Calculated properties

[r²SCAN+rVV10] Ta2Se (space group P4/nmm): density of electronic states g(E) within roughly 0.4 eV on either side of the Fermi level = 0.513 states/eV per atom